| compound | symmetry | system | method | result |
|---|---|---|---|---|
| Ca₂Bi₂O₇ | Imma, orthorhombic | electrons as charge carriers | HSE06 + SOC | Seebeck coefficient α for a doping density of 1e+18/cm³ at 900 K -484 μV K⁻¹; Seebeck coefficient α for a doping density of 1e+19/cm³ at 900 K -289 μV K⁻¹; Seebeck coefficient α for a doping density of 1e+20/cm³ at 900 K -119 μV K⁻¹ |
| RuGa₂ | Fddd, orthorhombic | electrons as charge carriers | HSE06 + SOC | Seebeck coefficient α for a doping density of 1e+18/cm³ at 300 K -694 μV K⁻¹; Seebeck coefficient α for a doping density of 1e+19/cm³ at 300 K -496 μV K⁻¹; Seebeck coefficient α for a doping density of 1e+20/cm³ at 300 K -299 μV K⁻¹; Seebeck coefficient α for a doping density of 1e+21/cm³ at 300 K -117 μV K⁻¹ |